Simulation summary

Crystal; Space group; System; Method; Result
zircon scandium orthovanadate; -; Y on the vanadium site, 1 in 6; HSE06; "c lattice constant 6.223 Å; mean distance between the dopant and its 4 nearest neighbours 2.165 Å; per-atom volume change ΔV/V0 4.112 %"
VSbO₅; C2/c, monoclinic; neutral Sb-on-vanadium antisite defect, 28-atom cell; r²SCAN+D3(BJ)-ATM; "theoretical maximum gap around the Fermi energy 2.583 eV; theoretical electronic gap between occupied and empty levels 2.583 eV"